With r2SCAN on r2SCAN+rVV10 geometries, we obtain for a surface Hf atom (bonded to 6 O, and to Cl of the adsorbate; 1.4 Å below the adsorbate-free surface's top heavy atom; one of 3 alike) beside intact adsorbed TiCl4 on HfO2(-111) (monoclinic, clean surface) (surface coverage 0.76 nm⁻²) a ground-state QTAIM charge of Hf of 2.63 e, a Bader atomic charge q(Hf) in the core-hole final state, hole charge counted of 2.75 e and a highest minus lowest initial-state Hf 4f7/2 core-level shift (CLS) among like atoms of 0.29 eV.